DFT results

| Crystal | Symmetry | System | Theory | Remark | Result |
|---|---|---|---|---|---|
| Sc in place of one Rh atom 4.0 Å below the Rh(110) surface | - | - | RPBE on rescaled rev-vdW-DF2 geometries | the same calculation in rev-vdW-DF2 missed its lab check on pure metals | E_sub (Sc replacing Rh, solid Sc and Rh as references) -2.14 eV |
| diffusion of the Co self-interstitial along the coincidence interface of B20 CoSi(001) with Ti(0001) | - | 6:15 coincidence cell, rotation angle 0°, Ti strained by 3.4% and -0.5% | RPBE | the same calculation in r2SCAN missed its lab check; an idealized interface; not relaxed in its magnetic state; the interface was relaxed in a higher electronic state | defect formation energy at the boundary minus that of the same defect in bulk CoSi -4.37 eV |
| TaN | #189 | interstitial gold (Au(i)) diffusion | optB86b-vdW on r2SCAN geometries | not checked against measurements | migration energy along [001] 3.18 eV; upper bound on the barrier to 3D long-range migration, E_m 3.60 eV; E_int − E_min, with E_int for the true interstitial and E_min for the lowest-energy form, on a host site 0.74 eV; migration barrier for purely interstitial diffusion, without occupying a host lattice site 2.86 eV |
| Ca-doped layered hexagonal Zn0.67Mg0.33O (16.7% of cation sites, layers held flat) | - | σ = 0, single SQS configuration, Zn24Mg16Ca8O48 | r2SCAN+rVV10 | - | ECN of O 4.6; average bond length of O 2.069 Å |
| amorphous ZrO2 | - | reaction Zr-O + H2S → Zr-SH + H-O of one molecule with one Zr-O bond, at the bond with the lowest transition state found | r2SCAN+rVV10 | barely checked against measurements; a learned potential made the glass; probably about 0.2 eV too low, to judge by coupled cluster on molecules; the search is unsure in glasses with a metal; the molecule may have easier ways to react; the attacked bond doesn't fully break; includes the molecule's move from another atom, where it may react more easily | activation energy relative to the molecule's lowest-energy state next to the bond 0.18 eV |
| SiMe3(NMe2) adsorbed on bare diamond(100), with symmetric dimers (2×1) | - | coverage 0.99 per nm², reacted: split into SiC4H12N (on C) and CH3 (on C), 1 Si-C bond opened | ωB97M-V//r2SCAN+rVV10 | the same calculation in r2SCAN+rVV10 missed its lab check; other products may be lower | adsorption energy of the reacted state relative to the gas-phase molecule (negative if exothermic) -3.73 eV |
| bare (1-102) surface of α-Al2O3 | - | Cl atom (bonded to Si, and to Al of the surface) of intact adsorbed SiMe3Cl, adsorption density 0.82 nm⁻² | r2SCAN ΔSCF on r2SCAN+rVV10 geometries | not checked against measurements; at best metastable, as a reacted form is lower | shift in chlorine 2p3/2 binding energy from that of chlorine bonded to silicon in trimethylchlorosilane (TMCS) vapor 0.23 eV; initial-state part of the Cl 2p3/2 shift (relative to Cl bonded to Si in gaseous SiMe3Cl) 1.36 eV; final-state (screening) part of the Cl 2p3/2 shift (relative to Cl bonded to Si in gaseous SiMe3Cl) -1.13 eV |
| Mo | #229 | Ni randomly substituted for Mo, c = 3.0/100 per lattice site | PBEsol | - | minimum interatomic distance r_min for Ni-Ni pairs 2.71 Å; closest Ni···Mo contact 2.66 Å; minimum interatomic distance r_min for Mo-Mo pairs 2.63 Å |
| cleavage of the Si–N bond in the silicon nitride model cluster Si(OH)2F-NHSiH3 by aqueous OH⁻ in the presence of N(CH3)4⁺ | - | 1 M pre-complexed etchant, +3 explicit H2O, associative route | LC-ωPBE-D3(BJ)/SMD//B3LYP-D4 | this method missed its lab check; ωB97M-V's Si-N barriers are far below those from measured etch rates | ΔG‡(25 °C, largest rise from reactants or any earlier minimum) 66.6 kJ/mol; decadic logarithm of the Eyring–Polanyi rate per bond in s⁻¹ at 25 °C with the pre-formed etchant complex at 1 mol dm⁻³ 1.1 |
| F-modified Cl-Si(111) (originally one Cl on each top Si, 7.8 F/nm² in place of Cl) | - | recoil ejection of F from the surface, T = 0 K, cell area A = 1.15 nm², outward recoil ⊥ surface, outermost F bound to 1 surface Si | r2SCAN | - | F–Si bond length to the surface before the recoil 1.61 Å; atoms-in-molecules (AIM) charge on the kicked F before the impulse -0.84 e |
| AlSc | #221 | freestanding (110) thin film (t = 0.24 nm), number of atomic layers N = 1 | PBEsol on rescaled r2SCAN geometries | this method missed its lab check on elements' work functions; the relaxation wasn't fully converged | Φ 4.23 eV |
| N on O's site near the interface of Al2SiO5 on GaN(0001) | - | 0.8 Å into the amorphous Al2SiO5 from interface 1, the Ga face, (0001), of GaN against Al2SiO5, at a site bonded to 2 Al + 1 Ga | r2SCAN | one site in one model; not converged with the cell's size; the same calculation in HSE06 missed its lab check | effective correlation energy U (negative for negative-U behavior), charge state +1 -0.93 eV; effective correlation energy U (negative for negative-U behavior), charge state 0 1.47 eV |
| Ru | Fm-3m | in tension along [110], other stresses relaxed | r2SCAN | past the first instability in r2SCAN | smallest Christoffel matrix eigenvalue ρv² over all directions at 5% tensile strain 112.9 GPa; smallest Christoffel matrix eigenvalue ρv² over all directions at 7.5% tensile strain 108.8 GPa; smallest Christoffel matrix eigenvalue ρv² over all directions at 12.5% tensile strain 48.0 GPa |
| In-substituted anatase TiO2 with 2 In on the Ti sublattice and 1 vacancy on the O sublattice per 16 f.u. | - | fully optimized lattice, most stable atomic arrangement found | HSE06 on r2SCAN+rVV10 geometries | the same calculation in r2SCAN+rVV10 missed its lab check; the rutile cell can't hold a distortion that may lower it; these methods wrongly put other TiO2 phases below rutile | energy with the rutile phase taken as zero -58.3 meV per formula unit |
| amorphous 1:1:2 indium-gallium-zinc oxide | - | O vacancy with one H 2.1 Å away (charge 0; as H on metal; the missing O was bonded to 1 In, 1 Ga and 2 Zn; the metals nearest to the vacant site are Zn at 1.6 Å, Zn at 1.9 Å, In at 2.2 Å, Ga at 3.0 Å and Ga at 3.5 Å) | LAK on r2SCAN geometries | not checked against measurements; a learned potential made the glass; it may ionize in a larger cell; this form is never the stable one in HSE06 | rms width of the whole ESR spectrum from In, Ga and H hyperfine coupling 17.4 mT; overall ESR hyperfine broadening from In, Ga and H nuclei (standard deviation σ, single dominant nucleus excluded) 12.0 mT; normalized participation ratio of the spin density (~160-atom cell) 0.069 |
| interstitial H in amorphous In-Ga-Sn-Zn oxide (In:Ga:Sn:Zn = 2:1:1:2) | - | mean over samples, Fermi level at the conduction band minimum, against ½H2 | HISS | a learned potential made the glass; the activation energy is too high, to judge by measurements on In-Ga-Zn oxides | formation plus migration energy for long-range diffusion, from the lowest-energy site, charge state +1 0.56 eV |
| non-polar orthorhombic (Pbcn) Hf0.5Zr0.5O2 with Sr on 6.25% of the cation sites and Nb on 12.5% of the cation sites | - | stress-free, one quasi-random Hf13Zr13Nb4Sr2O64 cell | PBEsol | not checked against measurements | E − E_Pca2_1 43.2 meV per formula unit |
| cleavage of Si3H8* into SiH3SiH2SiH2* + H* on a CoSi2(111) slab terminated by Si and pre-covered by 1.8 PF3 per nm² | - | A = 1.12 nm² | harmonic transition-state theory on RPBE//rev-vdW-DF2 | - | log10 of the reverse reaction rate per site in s⁻¹ at unit coverages and 300 °C 1.5; decadic logarithm of the reactive sticking coefficient at 300 °C in the absence of blocking by the layer -13.3 |
| SiO2 on Si0.5Ge0.5(001) strained to Si | - | Si dangling bond (backed by three O) (charge 0; spin moment 1 μB; 3.2 Å into the amorphous SiO2 from the interface; nearest its centre are Si at 0.0 Å, O at 1.6 Å and O at 1.6 Å) in a stack | PBEsol on HSE06 geometries | atoms' shifts narrowly missed their lab check; one small model of the interface; the alloy is an ordered stand-in | initial-state Si 2p XPS shift produced by the defect at a single atomic site 0.0 Å from its center 0.22 eV; mean initial-state O 1s core-electron binding energy shift (ΔCEBE) induced by the defect on 3 atoms lying 1.6 Å from its centre 0.11 eV; mean initial-state Si 2p core-electron binding energy shift (ΔCEBE) induced by the defect on 3 atoms lying 3.1 Å from its centre 0.01 eV; initial-state O 1s XPS shift produced by the defect at a single atomic site 3.2 Å from its center 0.07 eV; initial-state O 1s XPS shift produced by the defect at a single atomic site 3.5 Å from its center 0.01 eV; defect-induced O 1s XPS binding energy shift in the initial-state approximation for the one atom of the lower-valued of 2 types located 3.6 Å from the center of the defect -0.01 eV |
| clean m-HfO2(-111) | - | surface O atom (bonded to 2 Hf, and to Si of the adsorbate; level with the adsorbate-free surface's top heavy atom) beside intact adsorbed trisilylamine, adsorption density 0.76 nm⁻² | r2SCAN+rVV10 | at best metastable, as a reacted form is lower | shortest O–Hf bond length 2.09 Å; distance from O to its farthest bonded Hf neighbor 2.19 Å; surface–adsorbate O–Si bond length 1.67 Å |
| gallium zinc oxide (amorphous, 5 Ga per 1 Zn) | - | O atom (bonded to 3 Ga; 3.43 Å from the defect) at interstitial H (charge -1; as a hydroxyl; nearest metals Zn at 2.5 Å, Ga at 2.5 Å, Ga at 2.5 Å, Ga at 2.6 Å and Ga at 2.8 Å) | HSE06 on r2SCAN geometries | such values missed their lab check; a learned potential made the glass; metals trap two of the electrons; includes a lasting rearrangement of the glass | ¹⁷O C_Q 4.88 MHz |
| amorphous In-Ga-Zn oxide (In:Ga:Zn = 1:4:1) | - | O atom (neighbours Ga at 1.82 Å (which has 4 O), Ga at 1.98 Å (5 O), In at 2.22 Å (5 O)), defect-free, quenched sample 7, 1 eV broadening, energy scale calibrated to ZnO's measured peak | r2SCAN with a full core hole | not checked against measurements; a learned potential made the glass | O K-edge absorption intensity at the top of peak 1 of 3 (as a cross section) 1.00 Mb; σ_peak (O K-edge, 2nd of 3 peaks) 0.74 Mb; σ_abs at the 3rd of 3 O K-edge peaks 0.49 Mb |
| amorphous 4:1:1 indium-gallium-zinc oxide | - | O atom (bonded to 1 In, 1 Ga and 2 Zn; 3.13 Å from the defect) at an O vacancy (charge 0; the missing O was bonded to 2 In, 1 Ga and 1 Zn; nearest metals Zn at 1.7 Å, Ga at 2.0 Å, In at 2.4 Å, In at 2.6 Å and Ga at 3.2 Å) | LAK on r2SCAN geometries | such values missed their lab check; a learned potential made the glass | ¹⁷O C_Q 2.45 MHz |
| BN | F-43m | Ag on B's site | r2SCAN with HSE06 band edges + a polaron self-interaction correction | less sure for a partly filled d or f shell; the host's gap may be too narrow | charge-state transition level (2-/-) referenced to the VBM 4.05 eV; charge-state transition level (2-/-) under the CBM 1.74 eV |